optB88-vdW//rev-vdW-DF2 run on Co(CH2CCH2)(CO)(a) → Co(CH2CCH2)(a) + CO(a) on the cobalt (0001) surface (remark: this method puts whole depositions too far uphill) finished: ΔE_r (each adsorbed species calculated separately) = 0.33 eV